Computed values

[DFT (r2SCAN)] tetragonal Ti₈GaC₄ (I4/m), interstitial Te: change of the cell's net moment with one Te atom added = 0.00 μB